At the PBE level, L12 TiPd3 [Pm-3m] (on the lattice of TiZn3) (remark: doubtful) shows a DOS near E_F (about ±0.2 eV) of 0.355 states/eV per atom.
At the PBEsol level, Pt [Fm-3m, #225] (at 10 GPa) shows a DOS near E_F (about ±0.2 eV) of 1.703 states/eV per atom, a mean Fermi velocity ⟨v_F⟩ of 4.510 10⁵ m/s, an arithmetic mean of the Voigt and Reuss shear moduli of 80.78 GPa, a Young's modulus (Voigt–Reuss–Hill average) of 224.7 GPa, a C11 of 423.1 GPa and a C12 of 302.8 GPa. Experimentally, Pt (Fm-3m) at ambient pressure has a Young's modulus of 168 GPa (isotropic) and a C11 of 346.7 GPa (single crystal, 300 K). Experimentally, Pt (cubic, Fm-3m) at ambient pressure has a C12 of 250.7 GPa (single crystal). Experimentally, Pt (fcc, Fm-3m) at ambient pressure has a shear modulus of 64 GPa.
At the WC level, ScBi [Fm-3m, #225] (on the lattice of ScSb) shows a DOS near E_F (about ±0.2 eV) of 0.194 states/eV per atom and a mean Fermi velocity ⟨v_F⟩ of 6.851 10⁵ m/s.
According to WC, AgCu2Al [P-3m1, #164] has a DOS near E_F (about ±0.2 eV) of 0.273 states/eV per atom and a mean Fermi velocity ⟨v_F⟩ of 8.021 10⁵ m/s.